DFT results

compound; symmetry; case; theory; remark; result
clean germanium (001) surface with a 2×1 reconstruction; -; reaction GeH3C4H9(g) → GeH2C4H9* + H* (dissociative adsorption) at neighbouring atoms of two dimers in one row (bare Ge and bare Ge), 2.56 nm² surface cell; r2SCAN+rVV10; -; "change in activation energy on including ZPE, with the adsorbed state as the initial state -0.05 eV; zero-point vibrational energy (ZPVE) correction to the TS energy, relative to the separated reactants -0.07 eV; zero-point vibrational energy (ZPVE) correction to the adsorption energy of the reactant before it reacts -0.02 eV"
C-type yttrium oxide; -; nearest-neighbor F_{O}–Si_{Y} pair, charge -2, on the Y site with 6 O at 2.25 to 2.33 Å, atom: F with 3 Y at 2.19 to 2.39 Å and 4 O at 2.69 to 2.76 Å, part of the defect; HSE06 ΔSCF on r2SCAN geometries; such values missed their lab check, which had only other elements; F 1s binding energy minus that of fluorine substituting for oxygen in charge state +1 -2.13 eV
cubic niobium carbide; Fm-3m; vacancy-mediated rhenium diffusion, replacing niobium, with a niobium-site vacancy as its partner; r²SCAN; "not checked against measurements; activation energies built on it missed their lab check"; "migration barrier in all three dimensions 4.32 eV; highest transition-state energy among the impurity hops, referenced to the ground-state impurity–vacancy complex 3.64 eV"
Al_4/1T-HfS₂ (monolayer); -; most stable structure located, not reacted with the substrate; rev-vdW-DF2; the same calculation in r2SCAN+rVV10 missed its lab check; "energy gain per atom on clustering of isolated adatoms (positive if clustering is favorable) -0.07 eV; energy required to detach a single atom from the cluster onto the bare surface as an isolated adatom -0.02 eV; E_f/atom, referenced to the bulk metal 0.88 eV; Eb = (E_slab + n E_atom − E_cluster/slab)/n 2.46 eV"
a-InGaO (In:Ga = 2:1); -; "O atom (bonded to 2 In and 1 Ga; 3.15 Å from the defect) at an O vacancy holding two H (charge +2; as one H on metal and a hydroxyl; the missing O was bonded to 1 In and 2 Ga; nearest metals Ga at 1.8 Å, Ga at 2.0 Å, In at 2.6 Å, In at 3.3 Å and In at 3.3 Å)"; HSE06 on r2SCAN geometries; "such values missed their lab check; a learned potential made the glass; includes a lasting rearrangement of the glass"; ¹⁷O QCC (C_Q) 5.44 MHz
Cl on O's site in amorphous In-Ga-Zn oxide (In:Ga:Zn = 1:4:1); -; -; HISS; "a learned potential made the glass; not checked against measurements; the sites that gave a value needn't be typical"; "standard deviation over sites of the reaction energy for filling the O vacancy from ½Cl₂ (charge 0 when empty, +1 when filled, Fermi level at the CBM) 0.62 eV; standard deviation over sites of the reaction energy for filling the O vacancy from ½Cl₂ (charge +2 when empty, +1 when filled, Fermi level at the CBM) 0.67 eV"
ScAl7N8; Cm; Mn on Sc's site, an ordered alloy; HSE06; "less sure for a partly filled d or f shell; the host's gap may be too narrow; this method missed its lab check"; "(+2/+1) charge transition level above the VBM 1.05 eV; (+2/+1) charge transition level below the CBM 4.29 eV; (+1/0) charge transition level above the VBM 1.64 eV; (+1/0) charge transition level below the CBM 3.71 eV; (0/−1) charge transition level above the VBM 2.49 eV; (0/−1) charge transition level below the CBM 2.85 eV"
transition state in the aqueous cleavage of the Ge-Ge bond of GeH2(GeH3)-GeH3 (a cluster model of germanium) by HF; -; "4 further explicit waters, etchant at 1 mol/L, direct path with no adduct; at this point: Ge-F forms, Ge-Ge breaks and 4 H transfers"; ωB97M-V/SMD//B3LYP-D4; a structure keeps a stray imaginary mode; "Wiberg bond index of the Ge–Ge bond to the leaving group 0.08; partial charge on the central Ge from IAO population analysis 0.69 e; IAO charge q(Ge) of the leaving atom -0.16 e; Wiberg bond order of the Ge–F bond being formed 0.53"
PtF₆ adsorbed on Si-terminated PtSi(011) (axes b < a < c) with 17.7 Pt per nm² adsorbed beforehand; -; surface cell area 1.58 nm²; rev-vdW-DF2; -; "Bader charge on the adsorbate (net) -1.33 e; adsorption-induced work function change 1.62 eV; highest unscaled harmonic adsorbate frequency ω_max 618 cm-1"
pristine AlAs(001) c(4×4)β; -; reaction As2(g) → As2* (adsorption of a growth species), 1.28 nm² surface cell; RPBE//r2SCAN+rVV10; "not checked against measurements; a bond of the slab itself opens; includes a rearrangement of the surface"; energy of the adsorbed system relative to the separated surface and adsorbate -0.24 eV
reaction N₂H₄* + Cl* → NH₂NH* + HCl* on the Rh(100) surface; -; -; harmonic transition-state theory on r2SCAN+rVV10//rev-vdW-DF2; "the same calculation in rev-vdW-DF2 missed its lab check on barriers; only an estimate, as no saddle converged; a reactant or product has no intact minimum"; "log10 k_fwd (s⁻¹ per site, unit coverages) at 200 °C -5.0; log10 k_fwd (s⁻¹ per site, unit coverages) at 300 °C -1.8; log10 k_fwd (s⁻¹ per site, unit coverages) at 400 °C 0.4"
elementary step Si₂H₆(ads) + F(ads) → SiH₃SiH₂(ads) + HF(ads) on tetragonal MoSi₂(112) (Si termination) precovered with 14.5 F nm⁻²; -; surface cell area 1.24 nm²; rev-vdW-DF2; "not checked against measurements; the surface itself rearranges; the layer rearranges into a lower form than its reference; an adsorbed state may be short-lived; the layer rearranges into a higher form than its reference, and a lower one may exist; the layer has a lower arrangement that the search missed; may include a further rebuilding of the surface"; energy change of the surface reaction, each species adsorbed on its own 1.28 eV
Ru(acac)3 adsorbed on Ru(10-15) precovered with 10.6 B per nm²; -; 1.69 nm² cell, acac: acetylacetonate; RPBE//rev-vdW-DF2; "the same calculation in rev-vdW-DF2 missed its lab check on clean surfaces; the surface itself rearranges; the program warned about an electronic state; the search may have missed a lower arrangement of the layer"; chemisorption or physisorption energy (negative if bound) -0.11 eV
gas-phase ion-pair formation e⁻ + Ti(OMe)4(OMe2) → Ti(OMe)4⁻ + Me2O⁺ + e⁻; -; -; ωB97M-V//ωB97X-D3(BJ); not checked against measurements; thermochemical threshold Eth(0 K) 9.62 eV
hydrolysis of the Ge–Si bond in the SiGe cluster model Ge(SiH₃)(OH)₂-SiH₃ by H2O in aqueous solution; -; pure water, 4 explicit water molecules added, via the associative pathway; r2SCAN-D4/SMD//B3LYP-D4; "this method missed its lab check; ωB97M-V's barriers for Ge and SiGe are far above those from measured etch rates"; "Δ‡G at 25 °C (greatest increase from the reactants or any preceding local minimum) 140.2 kJ/mol; log10 of the per-bond transition state theory rate in s⁻¹ at 25 °C in pure H2O -11.8"
initially unpassivated aluminum (100) surface with iodine adsorbed to an areal density of 9.4 atoms/nm²; -; 1.27 nm² surface cell; r2SCAN+rVV10; a rebuilt layer, which a real surface needn't reach; back bonds broken per computational cell 38
O-site F in amorphous Ga-Zn mixed oxide ([Ga]:[Zn] = 1:1); -; O site, originally CN = 3 with r(O–Ga) = 1.80, 1.83 Å and r(O–Zn) = 1.95 Å; r²SCAN; "a learned potential made the glass; not checked against measurements; one site in one model"; Fermi level, counted upwards from the conduction band minimum, at which the ion takes two electrons and parts into a neutral O vacancy and a distant ion (charge +1) 0.33 eV
Si-Si bond cleavage in Si(OH)₃-Si(SiH₃)₃ (a cluster model of silicon) by HF₂⁻ in aqueous solution; -; 3 extra explicit H2O, [etchant] = 1 M, associative pathway; ωB97M-V/C-PCM//B3LYP-D4; "this method missed its lab check; the change with temperature is unreliable"; log₁₀(k_TST/s⁻¹) per bond (80 °C, [etchant] = 1 M) 4.0
cubic InAl₃As₄; P-43m; Ca_{Al} defect, ordered structure, atoms exchanged with the bulk elements; r2SCAN with HSE06 band edges; "not converged with the cell's size; not checked against measurements"; "midgap formation energy 0.10 eV; favored charge state for the Fermi level at the gap center -1 e"
B on the Si site at the coincidence interface between tetragonal MoSi₂(110) and N-terminated TiN(111); -; 1 solute per 0.71 nm², 4:9 surface unit cell match, twist angle 0.1°, TiN strain 0.9% and 0.6%; RPBE; "the same calculation in r2SCAN missed its lab check; an idealized interface, with no sites tried inside the TiN; the fracture surfaces are metastable"; effect of solute on work of separation, per solute atom, Rice-Wang (positive = cohesion-enhancing, negative = embrittling), TiN-side fracture surface carrying the solute -1.12 eV
short-circuited Pt(111)/wurtzite AlN(0001)/Pt(111) capacitor; -; 8 cation planes thick, fcc Pt strained to fit the film, abrupt single-domain model, with 1 N removed and 1 O added for each outermost cation at its top interface, at the top electrode; r2SCAN+rVV10; "this method missed its lab check; an electrode reconstructed; includes any change in the interface's bonding"; "change in the interfacial barrier EC − EF on ferroelectric switching (P away from minus toward the electrode) 2.05 eV; effective screening length of the electrodes 0.070 Å"
gas-phase addition of N₂H₄ to RuOF₄ to form Ru(NH₂NH)(OH)F₄; -; -; ωB97X-D3(BJ); spin-contaminated; net atomic charge of Ru in the product from Hirshfeld population analysis 0.85 e
amorphous InGaZnO₄ (a-InGaZnO₄); -; "In atom (neighbours O at 2.10, 2.13, 2.16, 2.17 and 2.47 Å; nearest metal Ga at 2.96 Å; 2.15 Å from the defect) with the most spin in its sphere at an O vacancy with one H 2.9 Å away (charge 0; as H on metal; the missing O was bonded to 3 In and 1 Ga; the metals nearest to the vacant site are In at 1.8 Å, In at 2.2 Å, Ga at 2.2 Å, In at 3.4 Å and In at 3.6 Å)"; LAK on r2SCAN geometries; "a learned potential made the glass; it may ionize in a larger cell; this form is never the stable one in HSE06"; "integrated s spin density within the atom's PAW sphere 0.064 electrons; p spin population ρp inside the atom's PAW sphere 0.049 electrons; d-orbital spin population in the atom's PAW sphere 0.011 electrons"
the first intermediate in the aqueous cleavage of the Si-Si bond of Si(SiH3)(OH)2-SiH3 (a cluster model of silicon) by F⁻; -; "4 further explicit waters, etchant at 1 mol/L, associative path; at this point: adduct"; B3LYP-D4/C-PCM; -; "Si(central)–Si(leaving) bond length 2.356 Å; silicon–fluorine distance in the new bond 1.893 Å; angle θ between the newly formed bond and the bond to the leaving group (LG) 84 deg"